{"formula": "C13H14O3S2", "sg": "P2_1, #4", "xc": "r2SCAN+rVV10", "mean Bader charge (C) [e]": -0.04, "mean Bader charge (H) [e]": 0.07, "mean Bader charge (O) [e]": -1.33, "mean Bader charge (S) [e]": 1.74}
{"formula": "ErMoO6Sr2", "sg": "P2_1/c, #14", "xc": "r2SCAN+U", "elastic constant (C11) [GPa]": 235, "elastic constant (C12) [GPa]": 126, "elastic constant (C13) [GPa]": 102, "elastic constant (C22) [GPa]": 227, "elastic constant (C23) [GPa]": 89.5, "elastic constant (C33) [GPa]": 250}
{"formula": "ZnSnO3", "sg": "Pnma", "xc": "DFT (r2SCAN)", "mean Bader basin volume (Zn) [Å³]": 9.5, "mean Bader basin volume (Sn) [Å³]": 9.7, "mean Bader basin volume (O) [Å³]": 11.9}
{"formula": "Cl6CuRb5", "sg": "C2/m, #12", "xc": "r2SCAN+rVV10", "energy of formation [eV per atom]": -1.93}
{"formula": "F6PdRu", "sg": "P-31c, #163", "xc": "DFT (r2SCAN)", "net moment [μB per atom]": 0.00}
{"formula": "NiRhTe4", "sg": "P2/m, #10", "xc": "r2SCAN+rVV10", "states at Fermi level with spin-orbit coupling [per eV per atom]": 0.31}
{"formula": "SrRhGe3", "sg": "I4mm", "xc": "DFT (r2SCAN)", "resistivity times mean free path along worst axis [×10⁻¹⁶ Ω m²]": 22.3}
{"formula": "MgO8Si2Sr3", "sg": "P-3m1, #164", "xc": "DFT (r2SCAN)", "electron density of states mass [m_e]": 0.43, "effective density of conduction states at 300 K [per cm³]": 7e+18, "distance to the next conduction band [eV]": 0.85, "hole mass [m_e]": 4.0, "hole density of states mass [m_e]": 12, "effective density of valence states at 300 K [per cm³]": 1.1e+21}
{"formula": "InSrY", "sg": "I4/mmm, #139", "xc": "DFT (r2SCAN)", "interband ε2 (3 eV)": 7.5, "interband ε2 (5 eV)": 3.7}
{"formula": "CaFeNi2O12P3", "sg": "Imma, #74", "xc": "r2SCAN+U", "field gradient Vzz (Ca) [×10²¹ V/m²]": 2.02, "field gradient's asymmetry (Ca)": 0.94, "quadrupole coupling size (Ca) [MHz]": 2.00, "highest NQR line (Ca) [MHz]": 0.387, "field gradient Vzz (Ni) [×10²¹ V/m²]": 0.39, "field gradient's asymmetry (Ni)": 0.73}
{"formula": "Y2Ru2Zn3", "sg": "C2/m", "xc": "DFT (r2SCAN)", "electrons per atom (filled shells, Y 4d)": 2.2, "band centre from the Fermi level (filled shells, Y 4d) [eV]": -2.21, "electrons per atom (filled shells, Ru 4d)": 7.6, "band centre from the Fermi level (filled shells, Ru 4d) [eV]": -2.33, "electrons per atom (filled shells, Zn 3d)": 10, "band centre from the Fermi level (filled shells, Zn 3d) [eV]": -7.38}
{"formula": "SnZn12", "sg": "I4/mmm, #139", "xc": "DFT (r2SCAN)", "field gradient Vzz (Sn) [×10²¹ V/m²]": -1.52, "field gradient's asymmetry (Sn)": 0.00}